First-principles data

At the PET-MAD-S 1.6+D3(BJ) (machine-learned potential) level, SnFr<sub>2</sub>I<sub>4</sub> [I4/mmm] (remark: without LO-TO splitting) shows a top optical phonon of 103 cm⁻¹. According to r2SCAN+SOC, the point defect As<sub>Pt</sub> in fluorite-type Al<sub>2</sub>Pt [Fm-3m] (1 out of 16) has a density of states within about 0.4 eV of the Fermi level of 0.350 states/eV per atom. According to PET-OMat-S (machine-learned potential), NiMgN [P4/mmm] has a lowest optical phonon at the zone centre (negative if imaginary) of 206.9 cm⁻¹. At the BEEF-vdW level, SnPb<sub>3</sub>Se<sub>4</sub>(1 0 0) [I4/mmm] (9.1-Å-thick slab) shows an ionization potential of 4.42 eV.